compound, space group, case, theory, remark, result
RuIrCuZn, F-43m, on the lattice of FeIrCuZn, v2-sregTM, "doubtful: the average over energy may be far from the value at the Fermi level itself, and can even change the other way", density of states within about 0.2 eV of the Fermi level 0.824 states/eV per atom
cubic Mg2Ni, Fm-3m, -, DFT-PBEsol, -, density of states within about 0.2 eV of the Fermi level 0.387 states/eV per atom; mean Fermi velocity 7.659 10⁵ m/s; energy relative to the P6222 structure 244.8 meV/atom
Ru2CuAl, P4/mmm, -, DFT-PBEsol, -, density of states within about 0.2 eV of the Fermi level 0.831 states/eV per atom; shear modulus (Hill average) 110.4 GPa; Young's modulus (Hill average) 286.1 GPa; elastic constant C11 433.1 GPa; elastic constant C12 73.32 GPa; elastic constant C13 194.6 GPa
Ca3YTe4, Cmmm, -, DFT-HSE06, -, density of states within about 0.2 eV of the Fermi level 0.245 states/eV per atom